DFT results

| formula | symmetry | case | method | remark | result |
|---|---|---|---|---|---|
| Sn in place of one Rh atom in the top plane of the Rh(110) surface | - | - | rev-vdW-DF2 | this method missed its lab check on pure metals; reference state: run without spin, though it may be magnetic | energy of the impurity at this site relative to the same kind of site 5.2 Å deep (negative means more stable here) -1.85 eV |
| gas-phase reaction InHMe2 → InHMe + Me | - | - | a collision-limit estimate on ωB97M-V//PBE0-D3(BJ) | not checked against measurements | upper-limit estimate of log10(k_∞ / s⁻¹) at T = 200 °C -12.0; upper-limit estimate of log10(k_∞ / s⁻¹) at T = 300 °C -6.7; upper-limit estimate of log10(k_∞ / s⁻¹) at T = 400 °C -3.1 |
| reaction B2* → 2 B* on NiSi(111) | - | - | non-spin-polarized r2SCAN+rVV10//rev-vdW-DF2 | the same calculation in rev-vdW-DF2 missed its lab check; these minima needn't be the lowest | E_TS − E_min, with min the local minimum just before the transition state 0.367 eV; intrinsic reverse barrier from the local minimum adjoining the transition state on the product side 0.084 eV |
| α-aluminum(III) oxide | #167 | Fe interstitial defect (Fe_i), charge +3, spin 1/2, about Ci symmetry, nucleus: O with 4 Al at 1.85 to 1.97 Å, 3.27 Å from the atom with the most spin, mean of 2 alike | HSE | - | a_iso(¹⁷O) -1.12 MHz; oxygen-17 anisotropic hyperfine constant b, defined by A∥ = a + 2b -0.43 MHz; e²qQ/h for ¹⁷O 2.54 MHz; nuclear quadrupole coupling asymmetry η 0.40; net unpaired spin inside the atomic Voronoi polyhedron 0.001 electrons; integrated p spin density inside the atomic PAW sphere 0.001 electrons |
| reaction CF3I(g) + e⁻ → CF3⁺(g) + I(g) + 2e⁻ | - | - | PBE0-D3(BJ)//ωB97X-D3(BJ) | - | thermodynamic threshold energy at 0 K 11.30 eV |
| neutral Sc atom interacting with a neutral Hg atom in vacuum | - | lowest electronic state found, spin-unrestricted | scalar-relativistic r2SCAN | - | number of unpaired electrons (n_α − n_β) at r = 1.3 Å 3; number of unpaired electrons (n_α − n_β) at r = 1.4 Å 3; number of unpaired electrons (n_α − n_β) at r = 1.5 Å 3; number of unpaired electrons (n_α − n_β) at r = 1.6 Å 3; number of unpaired electrons (n_α − n_β) at r = 1.8 Å 3; number of unpaired electrons (n_α − n_β) at r = 2 Å 3 |
| amorphous Ta2O5 surface with an OH density of 4.7 nm⁻² | - | reaction O-H* + HfCp2Me2 → O-Hf(C5H5)Me2* + CpH (HfCp2Me2 = bis(cyclopentadienyl)dimethylhafnium), 1.27 nm² cell | rev-vdW-DF2//r2SCAN+rVV10 | r2SCAN+rVV10 missed its lab check on barriers; one patch of a glass that a learned potential made; the slab has a lower form | activation energy from the adsorbed state 1.33 eV; transition-state energy referenced to the reactants at infinite separation 0.18 eV |
| the gas-phase dissociative ionization e⁻ + SiBr(OMe)2 → Si(OMe)2⁺ + Br + 2 e⁻ | - | - | ωB97M-V//ωB97X-D3(BJ) | not checked against measurements | thermodynamic threshold energy at 0 K 10.45 eV |
| wurtzite AlN | P63mc | Ge on Al's site next to interstitial H, in its lowest form at each charge | HSE | not checked against measurements | relaxation volume of the defect with charge 0 3.8 Å^3; strain derivative of the formation energy in charge state 0 under tensile biaxial strain in the (001) plane -8 meV/%; dE_f/dε for uniaxial stress ∥ [100] (ε > 0 in tension, q = 0, min. over orientations) -5 meV/%; dE_f/dε for uniaxial stress ∥ [100] (ε > 0 in tension, q = 0, max. over orientations) -2 meV/% |
| Ir (iridium) | #225 | (211)-oriented surface, 15.7 Å slab, relaxed in the 1×1 cell, cut between atomic planes 0.78 Å apart, for the outermost Ir atom | r²SCAN | - | out-of-plane displacement Δz from the bulk site (positive outward) -0.15 Å; in-plane displacement from the bulk position 0.10 Å; q_Bader -0.10 e; nearest-neighbor Ir-Ir distance 2.605 Å |
| gallium zinc oxide (amorphous, 5 Ga per 1 Zn) | - | O atom (bonded to 2 Ga and 1 Zn; 2.84 Å from the defect) at an O vacancy holding two H (charge 0; as two H on metals; the missing O was bonded to 3 Ga; nearest metals Ga at 1.6 Å, Ga at 2.0 Å, Ga at 2.1 Å, Ga at 3.5 Å and Ga at 3.5 Å) | HSE06 on r2SCAN geometries | such values missed their lab check; a learned potential made the glass | ¹⁷O NMR quadrupolar coupling parameter C_Q 4.30 MHz |
| electron-attachment-induced cleavage of vapor-phase RuOBr into neutral RuO and the atomic bromine anion | - | - | B2GP-PLYP-D3(BJ)//ωB97X-D3(BJ) | not checked against measurements; a ground state's spin is unsure | thermodynamic threshold energy at 0 K -0.13 eV |
| monoclinic gallium sesquioxide | - | vacancy–Mg complex (v_O–Mg_Ga), charge +1, on the O site with 4 Ga at 1.87 to 2.08 Å and the Ga site with 6 O at 1.94 to 2.08 Å | r²SCAN | - | Bader effective charge of an individual Ga atom at a distance of 3.5 Å from the defect center 1.88 e; average Bader charge of 4 O atoms 3.7 Å from the defect center -1.29 e; Bader effective charge of an individual O atom at a distance of 5.5 Å from the defect center -1.31 e |
| aqueous conversion of [TeF(OH)3(H2O)] (distorted square pyramidal, singlet) to [TeF(OH)3] (seesaw, singlet) | - | balanced by liquid water | ωB97M-V/SMD//B3LYP-D4 with no outer waters | not checked against measurements | ΔG°(25 °C) -12.9 kJ mol⁻¹ |
| Cl-for-O substitution in amorphous In-Ga oxide with 2 In to every 1 Ga | - | at an O site originally bonded to Ga at 1.85 Å, In at 2.17 Å, In at 2.18 Å, Ga at 2.23 Å | HSE06 (relaxed in HSE06) | a learned potential made the glass; not checked against measurements; one site in one model | trap depth E_c − E_t (+/-) -0.82 eV |
| ZrO2 | Pca21 | C on O's site, on the 4a site with 3 Zr + 1 O neighbours at a mean 2.23 Å, in the growth that favours it most, with chemical potentials relative to the elements of 0 eV for C and -4.59 eV for O | r2SCAN with HSE06 band edges | not checked against measurements | defect formation energy at the valence band maximum (q = -2) 10.49 eV; defect formation energy with E_F halfway between the VBM and CBM 3.82 eV |